compound & space group & system & functional & remark & result \\
\hline
amorphous HfO2 surface with an OH density of 6.7 nm⁻² & - & dimethylbis(methylcyclopentadienyl)hafnium adsorbed on a full inhibitor layer of butanethiol (bound by BuSH + OH* → C4H9S* + H2O; 3.3 per nm²), less one molecule per cell,, 1.19 nm² of surface per supercell & transition-state theory on r²SCAN+rVV10 & not checked against measurements; one patch of a glass that a learned potential made; with estimated vibrations & Arrhenius activation energy for molecular desorption (250 °C) 0.76 eV; log10 A (s⁻¹), molecular desorption, 250 °C 18.4; decadic logarithm of the molecular desorption rate constant in s⁻¹ at 150 °C 9.3; decadic logarithm of the molecular desorption rate constant in s⁻¹ at 250 °C 11.0; decadic logarithm of the molecular desorption rate constant in s⁻¹ at 350 °C 12.2 \\
bixbyite indium oxide & - & F substitutional on O, charge state +1 & r2SCAN & - & off-center displacement of F 0.11 Å \\
unsupported 8-cation-layer (011) slab cleaved from ferroelectric o-Hf0.5Zr0.5O2 (Pca21) & - & polarized along c, alternating planes of hafnium and zirconium, 3 oxygen per 37 Å² of each face exchanged for 2 fluorine apiece & r²SCAN+rVV10 & not checked against measurements & bulk energy of the parent phase with respect to monoclinic P21/c bulk 38.7 meV per cation; vacuum level difference between the polar faces (positive minus negative) -1.20 eV \\
TiSi2 (titanium disilicide) & Cmcm & Cl interstitial & r2SCAN & a host atom left its site as it relaxed & Ω_rel (supercell size: 216 sites) 30.5 Å3; separation between the defect atom and its nearest Si neighbour 2.12 Å; QTAIM charge of the Cl defect atom -1.10 e \\
SiO2 (amorphous, dried, strained exposed Si, 1.4 free OH/nm²) & - & GeCl4 adsorbed, 1.45 nm² of surface per supercell & ωB97M-V//r²SCAN+rVV10 & not checked against measurements; one patch of a glass that a learned potential made; the slab has a lower form & molecular ΔE_ads (negative for binding) -0.63 eV \\
wurtzite-phase AlN(0001) layer between two rhodium (110) contacts held at the same potential & - & 8 cation planes in the film, lattice mismatch taken up by straining the fcc rhodium, sharp-interface monodomain model & TASK on r²SCAN+rVV10 geometries & the same calculation in HSE06 missed its lab check & Schottky barrier for electrons ΦBn (P away from the contact) 4.49 eV; Φn (P pointing toward the interface) 3.36 eV; hole Schottky barrier height with polarization pointing away from the interface 1.49 eV; depth of the valence-band maximum below the electrode Fermi level (P toward the interface) 2.61 eV \\
N/Mo(100) with 5.1 N atoms nm⁻² adsorbed on the originally clean surface & - & reaction NH3(g) → N(surface) + 3/2 H2(g), periodic surface cell, 0.79 nm² in area & r²SCAN+rVV10 & this method missed its lab check; r2SCAN+rVV10's magnetism here may be an artefact & average ΔE of reaction over the coverage range from zero to the present coverage -1.73 eV \\
isolated Lu adatom on C15-structured Al2Lu(111) with Al termination & - & non-reconstructed surface, lowest-γ termination & r²SCAN + transition-state theory with r²SCAN vibrations & this method missed its lab check on pure metals' adatoms; uses lower magnetic states in which it wasn't relaxed & log10 of the surface-defect hopping diffusivity in cm²/s at 300 °C -17.8; log10 of the surface-layer thickness–diffusivity product for mass transport (δD, cm^3 s^-1), 100 °C, at exact stoichiometry -41.3; log10 of the surface-layer thickness–diffusivity product for mass transport (δD, cm^3 s^-1), 300 °C, at exact stoichiometry -30.4; log10 of the surface-layer thickness–diffusivity product for mass transport (δD, cm^3 s^-1), 400 °C, at exact stoichiometry -27.3 \\
the aqueous cleavage of the Ga-N bond of Ga(OH)2(H2O)-NHGa(OH)2(H2O) (a cluster model of GaN) by NH3 & - & 3 further explicit waters, etchant at 1 mol/L, a path on which the metal first binds the new group & r²SCAN-D4/SMD//B3LYP-D4 & this method missed its lab check; includes the metal's uptake of water; the metal may hold too few waters; forms with a further bridge, which can be much lower, were left out & relative Gibbs energy of the pre-reactive complex (25 °C, separated reactants as zero) -27.8 kJ/mol; activation free energy from the separated reactants to the first transition state (Ga–N bond formation) at 25 °C 11.9 kJ/mol; Gibbs free energy of the intermediate (bond intact, new non-water ligand on the metal) relative to the separated reactants at 25 °C -19.6 kJ/mol; Gibbs free energy of TS2 (Ga–N bond cleavage) relative to the separated reactants at 25 °C 28.4 kJ/mol; ΔG(separated reactants → product complex) at 25 °C -35.4 kJ/mol \\
free-standing monolayer h-BN with a four-atom hole (one N and its three neighbours) whose 6 rim atoms each carry one H, plus one adsorbed Cu atom & - & as adsorbed & r²SCAN+rVV10 & this method missed its lab check & distance from the sheet's mid-plane 1.97 Å \\
amorphous In-Ga-Zn oxide (In:Ga:Zn = 2:1:2) & - & O atom (bonded to 1 In, 1 Ga and 2 Zn at 1.82 to 2.33 Å), defect-free, quenched sample 4 & r²SCAN with semicore states & such values missed their lab check; a learned potential made the glass & ¹⁷O NMR quadrupolar coupling parameter C_Q 3.53 MHz \\
trisilylamine adsorbed on 4H-SiC(0001), with one OH on each top Si atom & - & adsorbed as the whole molecule, 1.02 per square nanometre & HSE06-D3//r²SCAN+rVV10 & not checked against measurements; an idealized termination & adsorption energy, defined as E(adsorbate/surface) − E(surface) − E(free adsorbate) -0.57 eV \\
gas-phase dissociation TiF4(NH3)⁺ (in loosely held pieces) → TiF4⁺ + NH3 & - & - & ωB97M-V//ωB97X-D3(BJ) & not checked against measurements & reaction energy for dissociation at 0 K 4.78 eV \\
amorphous In-Ga-Zn oxide (In:Ga:Zn = 3:1:1) & - & In atom (with a share of the trapped electrons; neighbours O at 2.24, 2.31, 2.34, 2.36 and 2.47 Å; nearest metal Zn at 3.04 Å; 3.02 Å from the defect) at interstitial H (charge -1; as a hydroxyl; nearest metals In at 2.7 Å, In at 2.7 Å, In at 3.0 Å, In at 3.3 Å and In at 3.5 Å) & r2SCAN & such values missed their lab check, which had only other elements; a learned potential made the glass; it may ionize in a larger cell; metals trap two of the electrons, and in HSE06 such forms are almost never as stable as charge +1 & ¹¹⁵In quadrupole coupling C_Q (eQV_zz/h) -162 MHz; η (EFG) 0.82 \\
diamond cubic silicon & Fd-3m & W interstitial & HSE06 & a lower state may be missing; this method missed its lab check on levels & 0–0 transition energy for electron capture starting from charge state +1 0.76 eV; relaxation energy for electron capture in charge state +1 0.10 eV; ⟨ħω⟩ (e⁻ capture, initial q = +1) 36 meV; lower limit on the Huang–Rhys factor for electron capture by a center of charge +1 2.8; classical electron capture barrier for charge state +1 1.06 eV; free-to-bound emission peak (radiative electron capture, initial q = +1) 0.66 eV \\
polar orthorhombic (Pca21) Hf0.5Zr0.5O2 with Gd on 6.25% of the cation sites and compensating vacancies on 1.56% of the O sites & - & clamped to the polar phase's (111) plane at +2% biaxial strain, in its own lowest orientation, one quasi-random Hf15Zr15Gd2O63 cell & LDA & not checked against measurements & shortest axis of the pseudocubic unit cell 5.059 Å; length of the middle pseudocubic axis 5.079 Å; longest pseudocubic lattice parameter 5.249 Å \\
C & Fd-3m & vacancy of C next to interstitial H, charge -2, spin 1/2, about Cs symmetry, nucleus: C with 3 C at 1.48 to 1.51 Å, with the most spin, mean of 2 alike & HSE06 & - & smallest-magnitude principal value of the ¹³C hyperfine tensor 153 MHz; middle principal component of the carbon-13 HFC tensor (ordered by magnitude) 153 MHz; largest-magnitude principal value of the ¹³C hyperfine tensor 278 MHz; core spin-polarisation contribution to the ¹³C Fermi contact term -46.3 MHz \\
HfO2 in the polar orthorhombic phase (space group Pca2_1, No. 29) with uncompensated V_O on 3.12% of O sites & - & (001) film at 0% biaxial strain, Hf32O62 cell, lowest unconstrained path found for polarization reversal in 32 formula units & PBEsol & not checked against measurements; a path that begins at a vacancy wasn't tried & switching barrier Eb 36.5 meV per formula unit \\
LiAg2Ge & Fm-3m & relaxed using the r2SCAN functional & r2SCAN & - & areal ballistic conductance for transport normal to the (001) plane 0.638 ×10¹⁵ S/m²; areal ballistic conductance for transport normal to the (110) plane 0.633 ×10¹⁵ S/m²; areal ballistic conductance for transport normal to the (111) plane 0.639 ×10¹⁵ S/m² \\
amorphous TiO2 surface with an OH density of 4.1 nm⁻² & - & reaction O-H* + SiMe3(NMe2) → O-SiMe3* + HNMe2 (SiMe3(NMe2) = (dimethylamino)trimethylsilane), 1.46 nm² of surface per supercell & r²SCAN+rVV10 & not checked against measurements; one patch of a glass that a learned potential made & adsorbed-product state energy with respect to the isolated reactants -1.62 eV; overall reaction energy, separated reactants to separated products -1.23 eV; desorption energy E_des of the gas-phase product 0.40 eV \\
hydroxylated α-Al2O3(0001) termination with 15.3 μ-OH/nm² & - & B atom (bonded to 3 H, and to O of the surface) of intact adsorbed BH3, adsorbed at an areal density of 0.73/nm² & HSE06 ΔSCF on r²SCAN+rVV10 geometries & not checked against measurements & B 1s CLS relative to B coordinated to 3 H in an isolated BH3 molecule -4.60 eV \\
surface step CH3C(CH)CHC(CH2)CH2* + O* → CH3C(C)CHC(CH2)CH2* + OH* on the (10-15) face of ruthenium & - & - & r²SCAN+rVV10//rev-vdW-DF2 & the same calculation in rev-vdW-DF2 missed its lab check & activation barrier from reactants adsorbed at infinite separation 1.10 eV \\
amorphous In-Ga-Zn oxide (In:Ga:Zn = 1:2:1) & - & Ga atom (neighbours O at 1.83, 1.83, 1.84 and 1.86 Å; nearest metal Zn at 3.09 Å; 4.48 Å from the defect) at an O vacancy (charge +1; the missing O was bonded to 3 Ga; nearest metals Ga at 1.8 Å, Ga at 1.8 Å, Ga at 2.4 Å, Ga at 3.3 Å and Zn at 3.4 Å) & r2SCAN & not checked against measurements; a learned potential made the glass; this method's Ga and In couplings were 30 to 70% too small in two measured radicals; the isotropic part lacks core polarization; this form is never the stable one in HSE06 & ⁶⁹Ga isotropic hyperfine coupling constant 23.4 MHz; smallest-magnitude principal value of the ⁶⁹Ga hyperfine tensor 21.9 MHz; intermediate-magnitude principal value of the ⁶⁹Ga hyperfine tensor 22.1 MHz; ⁶⁹Ga hyperfine principal value (largest in magnitude) 26.0 MHz \\
amorphous InGaZnO4 & - & Ga atom (bonded to 4 O at 1.82 to 1.87 Å) (the higher in coupling of 2 such), defect-free, quenched sample 7 & LAK on r²SCAN geometries & such values missed their lab check; a learned potential made the glass; the sign means little, as η is near 1 & ⁷¹Ga C_Q 15.2 MHz \\